Simulation summary

Task: estimate the r2SCAN+rVV10 result for m-phase ZrO2 with P21/c symmetry (clamped to the polar phase's (011) plane at -2% biaxial strain, in its own lowest orientation).
Answer: effective coordination number of Zr 6.5, mean bond length of Zr 2.142 Å, effective coordination number of O 3.3 and mean bond length of O 2.145 Å